- FrH$_{2}$I [Pmmn, no. 59]: r2SCAN+rVV10 mean atomic volume 31.6 Å³ per atom
- InPt$_{2}$Zn [P4/mmm, no. 123]: r²SCAN closest Pt–Zn contact distance 2.67 Å, closest Pt–In contact distance 2.86 Å
- Bi$_{2}$IrTi$_{6}$ [P$\bar{6}$2m, no. 189]: r²SCAN EFG tensor eigenvalue V$_{zz}$ for Bi 13.5 ×10²¹ V/m², η of the EFG at Bi 0.27, magnitude of the Bi quadrupole coupling constant 137 MHz, max. NQR freq. (Bi) 22.8 MHz
- FeO$_{5}$V$_{2}$ [Cmcm, no. 63]: HSE06 maximum absolute local magnetic moment on Fe (atomic-sphere integration) 3.96 μB, maximum absolute local magnetic moment on V (atomic-sphere integration) 1.37 μB, maximum absolute local magnetic moment on O (atomic-sphere integration) 0.13 μB
- AsPdSn [F$\bar{4}$3m, no. 216]: r²SCAN ħω_p 6.14 eV, r.m.s. Fermi speed 7.16 ×10⁵ m/s, product of electrical resistivity ρ and carrier mean free path λ 9.92 ×10⁻¹⁶ Ω m²
- Cl$_{6}$K$_{4}$V [P4/mnc, no. 128]: r2SCAN+U+rVV10 shifted to the HSE06 gap real part of the refractive index at 589 nm with the electric field perpendicular to c 1.65, refractive index at 589 nm for light polarized along c 1.66
- C$_{12}$H$_{16}$N$_{2}$O$_{4}$S$_{2}$ [P2$_{1}$, no. 4]: r2SCAN+rVV10 closest H–N contact distance 1.02 Å, closest H–O contact distance 1.03 Å, closest C–H contact distance 1.08 Å, closest C–O contact distance 1.22 Å, closest C–N contact distance 1.32 Å, smallest carbon–carbon separation d$_{min}$ 1.39 Å
- C$_{15}$H$_{16}$N$_{2}$OS [P2$_{1}$, no. 4]: r2SCAN+rVV10 E$_{f}$ -0.05 eV/atom
- Y5Ir2Bi [I4/mcm]: r²SCAN Ir magnetic moment 0.04 μB
- CsNaZrCl6 [P-31c]: HSE06 computed band gap 5.20 eV
- Cl$_{6}$Cs$_{2}$Re [Fm$\bar{3}$m, no. 225]: r2SCAN+rVV10 E above hull 0.0 meV per atom, atomisation energy per atom 3.65 eV/atom, density ρ 4.20 g/cm3, E$_{form}$ (SOC) -1.711 eV/atom
- Y6As5 [C2/m]: r2SCAN+rVV10 mean Bader effective charge Q$_{B}$ of Y 1.64 e, mean Bader effective charge Q$_{B}$ of As -1.93 e
- La2Ni5Si3 [Ibam]: r²SCAN ħω_p 2.59 eV, r.m.s. Fermi speed 2.37 ×10⁵ m/s, product of electrical resistivity ρ and carrier mean free path λ 19.1 ×10⁻¹⁶ Ω m², minimum plasma frequency 2.05 eV, ω$_{p}$,max 3.16 eV, ρλ product along the best axis 13.3 ×10⁻¹⁶ Ω m²
- Cs$_{2}$Te [Pnma, no. 62]: r2SCAN+rVV10 cesium 5p occupation number per atom 6.0, cesium 5p band centre (filled states only, valence band top at zero) -8.80 eV, tellurium 5s occupation number per atom 1.8, tellurium 5s band centre (filled states only, valence band top at zero) -8.94 eV, tellurium 5p occupation number per atom 5.4, tellurium 5p band centre (filled states only, valence band top at zero) -0.45 eV
- MnNiP$_{4}$ [P2/m, no. 10]: r²SCAN elastic tensor component C$_{11}$ 379 GPa, elastic tensor component C$_{12}$ 133 GPa, elastic tensor component C$_{13}$ 70.9 GPa, elastic tensor component C$_{22}$ 241 GPa, elastic tensor component C$_{23}$ 49.4 GPa, elastic tensor component C$_{33}$ 430 GPa
- BRu$_{2}$YZn$_{2}$ [P4/mmm, no. 123]: r²SCAN ħω_p 3.59 eV, r.m.s. Fermi speed 4.16 ×10⁵ m/s, product of electrical resistivity ρ and carrier mean free path λ 17.6 ×10⁻¹⁶ Ω m², minimum plasma frequency 3.32 eV, ω$_{p}$,max 4.06 eV, ρλ product along the best axis 15.3 ×10⁻¹⁶ Ω m²
- L12 Cu3Ag [Pm-3m]: r²SCAN elastic tensor component C$_{11}$ 172 GPa, elastic tensor component C$_{12}$ 128 GPa, elastic tensor component C$_{44}$ 69.2 GPa
- Sc5Sn3Si [P63/mcm]: r²SCAN logarithmic derivative of the magnetic moment with respect to volume 2.42, bulk modulus of elasticity 76.2 GPa
- MoSi$_{2}$Ti$_{2}$ [P4/mbm, no. 127]: r²SCAN absorption cross section per unit volume of a small sphere in water from 400 to 700 nm 11 μm²/μm³, absorption cross section per unit volume of a small sphere in water from 700 to 1350 nm 5.0 μm²/μm³
- IrOSc$_{3}$ [Cmcm, no. 63]: r²SCAN ρλ product along the least favorable axis 37.3 ×10⁻¹⁶ Ω m²
- Fr2PbPoSe [P21/m]: r2SCAN+rVV10 closest Pb–Se contact distance 2.68 Å, closest Pb–Po contact distance 3.19 Å, closest Fr–Se contact distance 3.58 Å
- Pt$_{4}$RhRu$_{4}$ [I4/mmm, no. 139]: r²SCAN mean atomic volume 14.3 Å³ per atom
- GaGeSr [Imm2, no. 44]: r²SCAN ⟨ε$_{2}$^inter⟩ (800–2500 nm) 16
- GdZn [Pm$\bar{3}$m, no. 221]: r²SCAN reflectance trough wavelength 400 nm, reflectance at the dip 45 %